Ge2ON2 in Cmc21, no. 36, at T = 300 K
functional: r²SCAN
median mean free path of heat-carrying phonons: 230 nm
median group speed of heat-conducting phonon modes: 3.7 km s⁻¹
median heat-carrier lifetime: 54 ps